Computed values

Q: What does r2SCAN+D4 give for the (11-20) facet of ordered BaS0.25Se0.75 (space group R-3m) (6.9 Å film)?
A: The electron affinity is 2.16 eV.

Q: What does rev-vdW-DF2 give for a 2D form of ordered W0.2Mo0.8SSe (space group Cm) (1 layer) (remark: doubtful)?
A: The electron affinity is 4.20 eV.

Q: What does r2SCAN give for the (100) facet of AgCuIn2S4 (space group I-42m) (11.3 Å film)?
A: The electron affinity is 5.37 eV.

Q: What does MS-PBEl give for a 2D form of SnSe2 (space group R-3m) (2 layers)?
A: The electron affinity is 5.15 eV.
Measurements on SnSe2 (P-3m1) find an electron affinity of 5.18 eV (n-type).

Task: estimate the HISS result for a 2D form of Mg2Ga2S2Se3 (space group P-3m1) (1 layer).
Answer: electron affinity 3.40 eV

Task: estimate the PBEsol result for the (110) facet of Ca2MgWN4 (space group Pmn21) (9.5 Å film).
Answer: electron affinity 1.51 eV

Q: What does rVV10 give for the (100) surface of Zn3SSeTe (space group Imm2) (4.0 Å film)?
A: The electron affinity is 3.52 eV.

Q: What does r2SCAN+rVV10 give for the (100) facet of Sr2CoOsO6 (space group I4/m) (11.0 Å film) (remark: doubtful: the run may have ended in a false, metastable or unconverged electronic or spin state)?
A: The electron affinity is 4.55 eV.

Q: What does MS1 give for the (010) facet of ordered Mg0.2Cd0.2Hg0.6Te (space group Imm2) (9.2 Å film)?
A: The electron affinity is 4.18 eV.

Q: What does HSE06+D3(BJ) give for a 2D form of Zr2Sn3S3Se7 (space group Cm) (1 layer) (remark: doubtful: this k-mesh is coarse for a metal)?
A: The electron affinity is 5.75 eV.

Q: What does r2SCAN give for the (010) surface of InAlN2 (space group Pna21) (16.6 Å film)?
A: The electron affinity is 3.98 eV.

Task: estimate the vdW-DF-cx result for a 2D form of ordered In0.75Ga0.25Te0.25Se0.75 (remark: doubtful).
Answer: electron affinity 4.63 eV